Simulation summary

- the reaction RhCl(CO)2* → Rh(CO)2* + Cl* on Rh(111): harmonic transition-state theory on rev-vdW-DF2 (remark: this method missed its lab check on barriers) decadic logarithm of the forward rate coefficient in s⁻¹ at 200 °C 10.1, decadic logarithm of the forward rate coefficient in s⁻¹ at 300 °C 10.5, decadic logarithm of the forward rate coefficient in s⁻¹ at 400 °C 10.8, log10 of the reverse reaction rate per site in s⁻¹ at unit coverages and 300 °C 8.9, common logarithm of the reaction probability per molecule striking the surface from the gas at 300 °C 0.0
- P(CH3)2(a) → PCH3(a) + CH3(a) on the copper (111) surface: harmonic transition-state theory on r2SCAN+rVV10//rev-vdW-DF2 (remark: the same calculation in rev-vdW-DF2 missed its lab check on barriers) decadic logarithm of the forward rate coefficient in s⁻¹ at 200 °C -0.4, decadic logarithm of the forward rate coefficient in s⁻¹ at 300 °C 1.9, decadic logarithm of the forward rate coefficient in s⁻¹ at 400 °C 3.5, log10 of the reverse reaction rate per site in s⁻¹ at unit coverages and 300 °C 4.6
- surface reaction N(CH3)2(ads) + H2O(ads) → HN(CH3)2(ads) + OH(ads) on Mo(111): harmonic transition-state theory on RPBE//rev-vdW-DF2 log10 k_fwd (s⁻¹ per site, unit coverages) at 200 °C 8.9, log10 k_fwd (s⁻¹ per site, unit coverages) at 300 °C 9.4, log10 k_fwd (s⁻¹ per site, unit coverages) at 400 °C 9.8, log10 of the reverse reaction rate per site in s⁻¹ at unit coverages and 300 °C 4.4
- reaction Ru(dmbd)(CO)3* → Ru(CH3C(CH2)C(CH2)CH2)(CO)3* + H* on Ru(10-15), dmbd: 2,3-dimethylbutadiene: harmonic transition-state theory on r2SCAN+rVV10//rev-vdW-DF2 (remark: the same calculation in rev-vdW-DF2 missed its lab check on barriers; it probably has a faster way to split; only an estimate, as no saddle converged) decadic logarithm of the forward rate coefficient in s⁻¹ at 200 °C 10.2, decadic logarithm of the forward rate coefficient in s⁻¹ at 300 °C 10.8, decadic logarithm of the forward rate coefficient in s⁻¹ at 400 °C 11.2, log10 of the reverse reaction rate per site in s⁻¹ at unit coverages and 300 °C -1.4, common logarithm of the reaction probability per molecule striking the surface from the gas at 300 °C 0.0
- the reaction SiClF* → SiF* + Cl* on Si-terminated C49-TiSi2(021) (axes a < c < b): harmonic transition-state theory on r2SCAN+rVV10//rev-vdW-DF2 (remark: the same calculation in rev-vdW-DF2 missed its lab check on barriers) decadic logarithm of the forward rate coefficient in s⁻¹ at 200 °C 4.9, decadic logarithm of the forward rate coefficient in s⁻¹ at 300 °C 6.3, decadic logarithm of the forward rate coefficient in s⁻¹ at 400 °C 7.2, log10 of the reverse reaction rate per site in s⁻¹ at unit coverages and 300 °C 1.3
- the reaction CHCHCCH* + O* → CHCCHC* + OH* on Ir(211): harmonic transition-state theory on r2SCAN+rVV10//rev-vdW-DF2 (remark: the same calculation in rev-vdW-DF2 missed its lab check on barriers) log10 k_fwd (s⁻¹ per site, unit coverages) at 200 °C -0.9, log10 k_fwd (s⁻¹ per site, unit coverages) at 300 °C 1.6, log10 k_fwd (s⁻¹ per site, unit coverages) at 400 °C 3.4, log10 of the reverse reaction rate per site in s⁻¹ at unit coverages and 300 °C 3.3
- the reaction Co(PF2)(PF3)* → Co(PF2)* + PF3* on Al/Co-terminated CoAl(110): harmonic transition-state theory on RPBE//rev-vdW-DF2 (remark: the saddle has no imaginary mode on a rigid slab; an earlier saddle may be higher) decadic logarithm of the forward rate coefficient in s⁻¹ at 200 °C 9.8, decadic logarithm of the forward rate coefficient in s⁻¹ at 300 °C 10.2, decadic logarithm of the forward rate coefficient in s⁻¹ at 400 °C 10.5, log10 of the reverse reaction rate per site in s⁻¹ at unit coverages and 300 °C 9.2
- NH* + O* → OH* + N* on an Al-terminated Al3Ta(110) slab: harmonic transition-state theory on r2SCAN+rVV10//rev-vdW-DF2 (remark: the same calculation in rev-vdW-DF2 missed its lab check on barriers) log10 k_fwd (s⁻¹ per site, unit coverages) at 200 °C 1.0, log10 k_fwd (s⁻¹ per site, unit coverages) at 300 °C 3.1, log10 k_fwd (s⁻¹ per site, unit coverages) at 400 °C 4.5, log10 of the reverse reaction rate per site in s⁻¹ at unit coverages and 300 °C 12.4